SCAN predicts that Be2SSe [P-4m2] (+2% biaxial strain in the (100) plane, other dimensions held) has an energy relative to the unstrained cell of 7.772 meV/atom and a mean in-plane stress, positive in tension of 4.143 GPa.
PBEsol gives TiAg4Te4 [I-42m] (-3% equibiaxial strain in (110)) an energy relative to the unstrained cell of 12.97 meV/atom and a mean in-plane stress, positive in tension of -2.557 GPa.
r2SCAN gives Ga2In2S5Se [C2] (-1.5% uniaxial strain parallel to [100]) an energy relative to the unstrained cell of 1.273 meV/atom and a uniaxial stress, positive in tension of -1.334 GPa.
MS2 gives AlCsSeS [Ama2] (+0.5% uniaxial strain parallel to [001]) an energy relative to the unstrained cell of -0.019 meV/atom and a uniaxial stress, positive in tension of 0.054 GPa.